Q: What does HISS give for tetragonal MnCu3Al4 (P4/mmm, #123)?
A: The electronic density of states near the Fermi level (within about 0.2 eV) is 0.191 states/eV per atom, the near-EF spin polarization is -9.97 % and the maximum atom-resolved spin moment is 3.604 μB.

Task: estimate the r2SCAN result for the (110) cubic YRhSb surface (F-43m, #216) (film thickness 6.9 Å).
Answer: electronic density of states near the Fermi level (within about 0.2 eV) 0.793 states/eV per atom

Q: What does HSE03+SOC give for the (010) monoclinic AuAsTe surface (Cm, #8) (film thickness 10.0 Å)?
A: The electronic density of states near the Fermi level (within about 0.2 eV) is 0.319 states/eV per atom.

Task: estimate the HSE06 result for hexagonal ScZnIn (P63mc, #186).
Answer: electronic density of states near the Fermi level (within about 0.2 eV) 0.167 states/eV per atom

Task: estimate the r2SCAN result for the (100) surface of MoRuGe4 (P21/m) (12.6 Å film).
Answer: electronic density of states near the Fermi level (within about 0.2 eV) 0.428 states/eV per atom

Task: estimate the WC result for a (110) film of MnAu8Cu2 (about 8 Å thick (on the ordered crystal's own axes), with Hg for the outermost Au).
Answer: electronic density of states near the Fermi level (within about 0.2 eV) 0.362 states/eV per atom and maximum atom-resolved spin moment 4.117 μB

Q: What does r2SCAN give for the (10-10) hexagonal Ti2Co3Ge surface (P63/mmc, #194) (film thickness 4.2 Å)?
A: The electronic density of states near the Fermi level (within about 0.2 eV) is 1.071 states/eV per atom.

Q: What does HSE12s give for the (001) triclinic Ni8SnAs2 surface (P-1, #2) (film thickness 12.0 Å)?
A: The electronic density of states near the Fermi level (within about 0.2 eV) is 0.448 states/eV per atom.

Task: estimate the r²SCAN+SOC result for the (100) alpha-tungsten monoboride surface (I41/amd, #141) (film thickness 4.7 Å).
Answer: electronic density of states near the Fermi level (within about 0.2 eV) 0.535 states/eV per atom

Task: estimate the PBEsol result for the (001) monoclinic Hf2Ta2C3 surface (C2/m, #12) (film thickness 5.3 Å).
Answer: electronic density of states near the Fermi level (within about 0.2 eV) 0.670 states/eV per atom

Task: estimate the HSE06 result for the (001) cubic NiAl12 surface (Im-3, #204) (film thickness 11.2 Å) (remark: doubtful).
Answer: electronic density of states near the Fermi level (within about 0.2 eV) 0.335 states/eV per atom

Q: What does PBEsol give for trigonal Co2Ni2Cu (P-3m1, #164)?
A: The electronic density of states near the Fermi level (within about 0.2 eV) is 0.891 states/eV per atom, the near-EF spin polarization is -60.36 %, the VRH shear modulus G is 100.9 GPa, the Young's modulus (Voigt–Reuss–Hill average) is 262.7 GPa, the C11 is 384.9 GPa and the C12 is 158.5 GPa.

Q: What does HSE06 give for a (11-20)-oriented slab of PtFeO2 (ca. 8 Å thick, in the ordered crystal's own setting)?
A: The electronic density of states near the Fermi level (within about 0.2 eV) is 0.046 states/eV per atom, the near-EF spin polarization is 15.00 % and the maximum atom-resolved spin moment is 3.828 μB.

Q: What does r2SCAN give for the (010) surface of LaPd8In2 (P-1) (18.5 Å film)?
A: The electronic density of states near the Fermi level (within about 0.2 eV) is 0.385 states/eV per atom.

Q: What does WC give for the (001) surface of Fe3Pt2 (I4/mmm) (9.2 Å film)?
A: The electronic density of states near the Fermi level (within about 0.2 eV) is 1.164 states/eV per atom, the near-EF spin polarization is -70.60 % and the maximum atom-resolved spin moment is 3.143 μB.

Q: What does BEEF-vdW give for a freestanding sheet of trigonal nickel selenide (P-3m1, #164) (1L)?
A: The electronic density of states near the Fermi level (within about 0.2 eV) is 0.922 states/eV per atom.

Q: What does r²SCAN+SOC give for the (100) surface of TaNbPd (P4/nmm) (6.5 Å film)?
A: The electronic density of states near the Fermi level (within about 0.2 eV) is 1.121 states/eV per atom.

Task: estimate the HISS result for the (10-10) trigonal Pt3Cu2 surface (P-3m1, #164) (film thickness 4.7 Å).
Answer: electronic density of states near the Fermi level (within about 0.2 eV) 0.442 states/eV per atom

Q: What does r²SCAN+SOC give for the (110) surface of MoP (I41md) (5.6 Å film)?
A: The electronic density of states near the Fermi level (within about 0.2 eV) is 1.016 states/eV per atom.

Task: estimate the HSE06 result for hexagonal YCuIn (P-62m, #189) (remark: doubtful).
Answer: electronic density of states near the Fermi level (within about 0.2 eV) 0.347 states/eV per atom

Q: What does HSE06 give for the (0001) hexagonal VRu3 surface (P63/mmc, #194) (film thickness 6.3 Å)?
A: The electronic density of states near the Fermi level (within about 0.2 eV) is 0.744 states/eV per atom.

Task: estimate the r2SCAN result for the (110) tetragonal TaRh2Ga surface (P4/mmm, #123) (film thickness 4.1 Å).
Answer: electronic density of states near the Fermi level (within about 0.2 eV) 0.675 states/eV per atom

Task: estimate the r²SCAN+SOC result for the (101) surface of Ti4Pt5Zn (P4/mmm) (11.1 Å film).
Answer: electronic density of states near the Fermi level (within about 0.2 eV) 0.754 states/eV per atom

Task: estimate the HSE06 result for the (100) tetragonal CaAuBi2 surface (I4/mmm, #139) (film thickness 7.0 Å) (remark: doubtful).
Answer: electronic density of states near the Fermi level (within about 0.2 eV) 0.383 states/eV per atom

Q: What does vdW-DF2 give for the (110) monoclinic Cr3Pd7 surface (C2/m, #12) (film thickness 14.9 Å) (remark: not the ground state)?
A: The electronic density of states near the Fermi level (within about 0.2 eV) is 1.168 states/eV per atom, the near-EF spin polarization is 65.55 % and the maximum atom-resolved spin moment is 3.433 μB.

Q: What does HSEsol give for the (11-20) surface of MgZnGa (P-6m2) (13.0 Å film)?
A: The electronic density of states near the Fermi level (within about 0.2 eV) is 0.322 states/eV per atom.

Q: What does PBEsol give for a (100)-oriented slab of CeCoGe3 (slab thickness of about 11 Å)?
A: The electronic density of states near the Fermi level (within about 0.2 eV) is 1.523 states/eV per atom.

Task: estimate the r2SCAN result for the (001) triclinic V3W3Mo surface (P-1, #2) (film thickness 12.1 Å).
Answer: electronic density of states near the Fermi level (within about 0.2 eV) 0.758 states/eV per atom

Q: What does r²SCAN+D3(BJ) give for the (001) monoclinic strontium mononitride surface (C2/m, #12) (film thickness 6.6 Å)?
A: The electronic density of states near the Fermi level (within about 0.2 eV) is 0.733 states/eV per atom.

Task: estimate the PBEsol+SOC result for the (100) surface of Fe3Al (I4/mmm) (4.0 Å film).
Answer: electronic density of states near the Fermi level (within about 0.2 eV) 0.855 states/eV per atom, maximum atom-resolved spin moment 2.361 μB and largest orbital moment magnitude on any atom 0.066 μB

Q: What does r2SCAN give for a (010)-oriented slab of La3Pd3Ge (thickness: approx. 9 Å, indexing: ordered cell, substitution: Y for outermost La)?
A: The electronic density of states near the Fermi level (within about 0.2 eV) is 0.668 states/eV per atom.

Task: estimate the MS-PBEl result for tetragonal RuRh2 (I4/mmm, #139).
Answer: electronic density of states near the Fermi level (within about 0.2 eV) 0.919 states/eV per atom and average vF 5.716 10⁵ m/s